Computed values

* Hf2Nb2S5Te3 (Pm, #6), As substitutional on Te (AsTe) (site 3 of 3), 1/6 substitution: HISS electronic density of states near the Fermi level (within about 0.4 eV) 0.321 states/eV per atom